compound & case & method & shortest bond length C-H [Å] & longest bond length C-H [Å] & bond length C-N [Å] & height above the adsorbate-free surface's top heavy atom [Å] \\
\hline
hydroxylated α-Al$_2$O$_3$(0001) (15.3 bridging OH/nm²) & C atom (in a molecule with no bond to the surface; bonded to 3 H and N; one of 6 alike) of intact adsorbed ZrCp(NMe2)3, adsorbed at a surface density of 0.73 × 10¹⁴ per cm² & r2SCAN+rVV10 & 1.09 & 1.10 & 1.46 & 3.0 \\